With r²SCAN+rVV10, we obtain for Pb2(I2)(CO3)2 in P21/c a calculated band gap of 0.76 eV.
Calculations on pyrochlore Y2Ge2O7 in Fd-3m with DD-r²SCANH with spin-orbit coupling yield a calculated band gap of 6.39 eV.